{"compound": "PdNiCu", "space_group": "#107", "method": "MACE-MPA-0 (machine-learned potential)", "remark": "without LO-TO splitting", "maximum zone-center phonon frequency (no LO-TO splitting) [1/cm]": 221}